crystal, symmetry, method, volume [Å³ per atom]
Sc3Rh2Sn, "P4/mmm, no. 123", r2SCAN meta-GGA, 18.8
ordered Cs0.5K1.5LiSb, "Pm, no. 6", HSE06 hybrid DFT, 37.8